Simulation summary

KYFeCl6 (potassium yttrium iron chloride) (space group P312) by LDA -> largest spin moment on one atom 3.352 μB
C2HgN2 (space group I-42d), P = 6 GPa by r²SCAN+D3(BJ) -> hole mass (harmonic mean over directions) 2.532 m_e
C4H9PO4S (space group Pc) by HSE06+D3(BJ) (remark: doubtful) -> mean electron effective mass 2.75 electron masses
C5Si3VW (space group P3m1) by r2SCAN -> density of states within about 0.2 eV of the Fermi level 0.283 states/eV per atom
Ag2CaGeS3Se (space group P2_1), keeping the SrAg2GeS3Se lattice by HSE06 -> theoretical smallest direct gap 1.462 eV
AgS7Sc5Se (space group R3m) by r2SCAN -> volume 22.5 Å³ per atom
Ti2CoNiSi2 (titanium cobalt nickel silicide) (space group R3m) by PBEsol -> volume 14.3 Å³ per atom
C4H8N2S2 (space group C2/c) by evGW0@PBEsol -> theoretical band gap 6.06 eV
Pd-Pt-Al compound PdPt2Al (space group P4/mmm) by EAM (force field) -> volume 14.9 Å³ per atom
CaHfNaNbO6 (space group F-43m) by PBEsol -> mean electron effective mass 0.48 electron masses
Ta-Cu compound Ta9Cu (space group Cmmm), keeping the V9Cu lattice by GAM -> density of states within about 0.2 eV of the Fermi level 0.869 states/eV per atom
defect chalcopyrite CdAl2Se4 (space group I-4), +0.8% biaxial strain in the (001) plane by r2SCAN -> energy relative to the unstrained cell 0.376 meV/atom, mean in-plane stress, positive in tension 0.333 GPa